| formula | symmetry | system | functional | strain energy E_s [meV per atom] | σ_uniaxial (tensile > 0) [GPa] |
|---|---|---|---|---|---|
| GeSi3 | Cm | -0.75% uniaxial strain along [100] | MACE-MPA-0 (machine-learned potential) | 0.454 | -0.918 |